DFT results

## gas-phase dissociation SnMe3(NC4H8)⁻ → SnMe2(NC4H8)⁻ + CH3, ligand: pyrrolidino
ωB97M-V//ωB97X-D3(BJ) results
remark: not checked against measurements; the ion is at best metastable
0 K dissociation energy: 0.63 eV

## gas-phase dissociation AlMe(acac)⁺ → Al(acac)⁺ + CH3, acac: acetylacetonato
ωB97M-V//ωB97X-D3(BJ) results
remark: not checked against measurements
0 K dissociation energy: 3.93 eV

## the gas-phase dissociation Rh(allyl)⁺ → Rh⁺ + allyl
ωB97M-V//ωB97X-D3(BJ) results
remark: not checked against measurements; unsure, as CCSD(T) disagrees; an atom's spin-orbit lowering may be too small
0 K dissociation energy: 3.33 eV

## gas-phase dissociation WOF4(OMe2)⁻ → WF4(OMe2) + O⁻
ωB97M-V//ωB97X-D3(BJ) results
remark: not checked against measurements
0 K dissociation energy: 7.63 eV

## gas-phase reaction SnH$_3$(SiH$_3$)⁻ → SnH$_3$ + SiH$_3$⁻
ωB97M-V//ωB97X-D3(BJ) results
remark: not checked against measurements; the ion is at best metastable
0 K dissociation energy: 1.35 eV

## the gas-phase dissociation InH2Cl⁺ → InHCl⁺ + H
ωB97M-V//ωB97X-D3(BJ) results
remark: not checked against measurements
0 K dissociation energy: 0.08 eV

## gas-phase cleavage of SiH(CF$_3$)⁺ into SiH and CF$_3$ with charge retention on CF$_3$
ωB97M-V//ωB97X-D3(BJ) results
remark: not checked against measurements
0 K dissociation energy: 2.52 eV

## gas-phase dissociation SiH2(NsBu2)⁺ → SiH(NsBu2) + H⁺
ωB97M-V//ωB97X-D3(BJ) results
remark: not checked against measurements
0 K dissociation energy: 9.64 eV

## the gas-phase dissociation LaHCl2⁺ → LaHCl⁺ + Cl
ωB97M-V//ωB97X-D3(BJ) results
remark: not checked against measurements
0 K dissociation energy: 2.32 eV

## gas-phase dissociation AlMe3(NHMe2)⁺ → AlMe3⁺ + HNMe2
ωB97M-V//ωB97X-D3(BJ) results
remark: not checked against measurements
0 K dissociation energy: 2.20 eV

## H atom loss from gas-phase MoHF$_4$⁻ to give MoF$_4$⁻
ωB97M-V//ωB97X-D3(BJ) results
remark: not checked against measurements
0 K dissociation energy: 2.50 eV

## Ir⁺ formation from Ir(OAc)⁺ via OAc loss in the gas phase
ωB97M-V//ωB97X-D3(BJ) results
remark: not checked against measurements; a ground state's spin is unsure
0 K dissociation energy: 4.52 eV